thermal ALD of Rh on Rh(211) using Rh(CH<sub>2</sub>CHCH<sub>2</sub>)(CO)<sub>2</sub> and O<sub>2</sub>, doses: 10 Pa for 2 s then 100 Pa for 10 s, with 5 s purges; a mean-field microkinetic model on rev-vdW-DF2 (worse than guessing on published processes) (remark: this model missed its lab check; every site acts as a step edge in the model; the precursor already loosens a ligand as it lands; the model has no sink for the precursor's carbon, so any that stays limits growth; saturation is unsure, as dense layers rebuild the surface; no growth of Rh, with solid RhO2 favoured; that may be false, as this functional puts deposition too far uphill; not yet steady); net Rh growth per cycle at 100 °C: 0.010 atoms/nm²